First-principles data

| Compound | Case | Functional | Remark | Result |
|---|---|---|---|---|
| a shorted capacitor of wurtzite AlN (0001) between Ti-ended TiN(111) electrodes | 8 cation planes thick, rock-salt TiN strained to fit the film, abrupt single-domain model, with 1/3 N added for each outermost cation at its top interface, polarized away from the top interface, planes counted from the interface that the polarization points away from | r²SCAN+rVV10 | not checked against measurements | out-of-plane polar shift between the cation and anion sublattices at cation layer 1 0.54 Å; out-of-plane polar shift between the cation and anion sublattices at cation layer 2 0.59 Å; out-of-plane polar shift between the cation and anion sublattices at cation layer 3 0.58 Å; out-of-plane polar shift between the cation and anion sublattices at cation layer 4 0.58 Å; out-of-plane polar shift between the cation and anion sublattices at cation layer 5 0.58 Å; out-of-plane polar shift between the cation and anion sublattices at cation layer 6 0.58 Å |
| pseudomorphic Al0.25Ga0.75As on GaAs(001) | As atom (bonded to 1 Al at 2.43 Å and 3 Ga at 2.45 to 2.48 Å; 4.1 Å from the defect's centre; 4.9 Å into the Al0.25Ga0.75As from the interface) at Ga on As's site (charge -1; spin moment 1 μB; 4.9 Å into the Al0.25Ga0.75As from the interface) in a stack | HSE06 ΔSCF | atoms' shifts narrowly missed their lab check; one small model of the interface; the alloy is an ordered stand-in; the mean of any spin-split line; not converged with the cell's size | As 3d core-level shift relative to the same atom in the defect-free structure -0.39 eV |
| amorphous mixed oxide of indium, gallium and zinc in the atomic proportions 1:3:6 | Zn atom (bonded to 5 O; 3.21 Å from the defect) at an O vacancy (charge 0; the missing O was bonded to 1 Ga and 3 Zn; nearest metals Zn at 1.5 Å, Ga at 2.2 Å, Zn at 2.4 Å, Zn at 2.6 Å and Ga at 3.1 Å) | HSE06 on r²SCAN geometries | such values missed their lab check; a learned potential made the glass; it may ionize in a larger cell | ⁶⁷Zn C_Q 13.4 MHz |
| the second transition state in the aqueous cleavage of the Ge-Si bond of Ge(OH)F2-SiH3 (a cluster model of SiGe) by F⁻ | 3 further explicit waters, etchant at 1 mol/L, associative path; at this point: Ge-O forms, Ge-Si breaks and H transfer | B3LYP-D4/C-PCM | - | interatomic distance r(Ge-Si) for the bond to the departing group 3.444 Å; magnitude of the imaginary wavenumber 211 1/cm; forming Ge–O bond distance 1.910 Å; ∠(incoming group···central atom–leaving group) 65 deg |
| Al-substituted wurtzite ZnO (cation-site fraction 8.33%) with compensating cation vacancies (cation-site fraction 4.17%) | stress-free, one quasi-random Zn42Al4O48 cell, lowest unconstrained path found for polarization reversal in 48 formula units | DFT (PBEsol) | not checked against measurements | polarisation switching barrier 43.3 meV per formula unit |
| bilayer of BiTeI (Te-Bi-I from the bottom) with its upper layer shifted 1/6 of the cell's long diagonal from AbC CaB stacking | sites lettered from the bottom, anions in capitals, AbC AbC is at 1/3 | r²SCAN+rVV10 | not checked against measurements | total energy relative to the AbC AbC-stacked bilayer 59.34 meV per unit cell; d_int (distance between the layers' facing atomic planes) 3.770 Å; electrostatic potential step Δφ across the slab (vacuum above minus below) -759.8 mV |
| hydroxylated rutile SnO2(110), with 4.7 terminal OH and 4.7 bridging OH per nm² | ordered monolayer of the aminosilane C16H37NSi (O-H* + R-SiMe2(NMe2) → O-SiMe2R* + HNMe2, R = dodecyl) | BEEF-vdW on rev-vdW-DF2 geometries | this kind of calculation missed its lab check; sensitive to the slab's thickness | optimal packing density in terms of energy per molecule, comparing 2.33 and 3.11 2.33 molecules/nm² |
| two-layer HfSSe-on-GaSe stack in AbbA BcA order, S-Hf-Se from the bottom within HfSSe | sites lettered from the bottom, anions in capitals, strained to a common lattice | rev-vdW-DF2 with spin-orbit coupling | not checked against measurements | VB edge position at Γ relative to E_vac on the upper side -5.914 eV; VBM weight on layer 1 from the bottom 2 %; VBM weight on layer 2 from the bottom 98 %; CBM at M vs. vacuum (top surface) -5.192 eV; fraction of the CBM state localized on layer 1 from the bottom 1 %; fraction of the CBM state localized on layer 2 from the bottom 99 % |
| α-cristobalite SiO2(101) with OSiMe3 and OH coverages of 2.4 and 2.4 nm⁻² | C atom (in C5H10O2; bonded to 3 H and C; one of 3 alike) of reacted tBuCOOH (turned into C6H13O2 (with CH3 from the slab, on Si)), coverage 0.61 per nm² | r²SCAN ΔSCF on r²SCAN+rVV10 geometries | not checked against measurements; one of several forms of this termination; other products may be lower | core-level C 1s binding-energy shift (relative to C bonded to 3 H and C in gaseous tBuCOOH, a mean over 3 such atoms) -0.75 eV; initial-state part of the C 1s shift (relative to C bonded to 3 H and C in gaseous tBuCOOH, a mean over 3 such atoms) -0.05 eV; final-state (screening) part of the C 1s shift (relative to C bonded to 3 H and C in gaseous tBuCOOH, a mean over 3 such atoms) -0.70 eV |
| ligand-exchange intermediate for Ni(CH3)Cl(g) + Al(CH3)3(g) → Ni(CH3)2(g) + Al(CH3)2Cl(g) | triplet, with both the old and the new bonds | PW6B95-D3(BJ)//ωB97X-D3(BJ) | not checked against measurements | H − H(separated reactants) at 298 K -131.3 kJ mol⁻¹ |
| NO adsorbed on Rh(111) precovered with hexafluoroacetylacetonate at 1.3 per nm² | 1.57 nm² cell, hfac: hexafluoroacetylacetonate | rev-vdW-DF2 | - | nearest-neighbour N_ads–Rh_surf distance 2.02 Å; intramolecular N–O bond length of the adsorbed species 1.21 Å |
| bare Au(111) substrate | ordered monolayer of the phosphonic acid C11H25O4P (R-PO(OH)2 → RPO3H* + ½ H2, R = 11-hydroxyundecyl), 4.58 molecules per nm², 1 per cell | optB88-vdW on rev-vdW-DF2 geometries | not checked against measurements; without the herringbone reconstruction | grafting energy per molecule from the vapour onto the ungrafted surface (favourable when negative) -1.91 eV |